[PBE] dirubidium trisulfide (Rb₂S₃) [Cmc2₁], (100) slab, slab thickness = 3.7 Å: electron affinity = 2.96 eV
[PET-OMAD-S (machine-learned potential)] Cd₂SSe [Pmn2₁]: bulk modulus = 55 GPa
[r2SCAN+D3(BJ)] WTiNaO₄ [P3m1], sheet, 2 ML: cleavage energy = 0.66 J/m²
[LDA] Al2NP [P3m1], (11-20) surface, 8.7 Å film: calculated smallest direct gap = 1.134 eV